gas-phase ion-pair formation e⁻ + HfCl4(SMe2) → HfCl3(SMe2)⁺ + Cl⁻ + e⁻; B2GP-PLYP-D3(BJ)//ωB97X-D3(BJ) (remark: not checked against measurements); thermochemical threshold energy at 0 K 7.36 eV
the gas-phase dissociative ionization e⁻ + InCl2(NSi2H6) → InCl(NSi2H6) + Cl⁺ + 2 e⁻; CCSD(T)//ωB97X-D3(BJ) (remark: not checked against measurements); thermochemical threshold energy at 0 K 16.69 eV
gas-phase dissociative ionization e⁻ + InMe2(OtBu) → InMe(OtBu)⁺ + CH3 + 2 e⁻; PBE0-D3(BJ)//ωB97X-D3(BJ) (remark: not checked against measurements); thermochemical threshold energy at 0 K 8.80 eV
the gas-phase dissociative ionization e⁻ + FeH2(CO)2 → FeH(CO)2⁺ + H + 2 e⁻; CCSD(T)//ωB97X-D3(BJ) (remark: not checked against measurements; some of this molecule's thresholds have a large triples correction; a ground state's spin is unsure; a structure keeps a stray imaginary mode); thermochemical threshold energy at 0 K 9.91 eV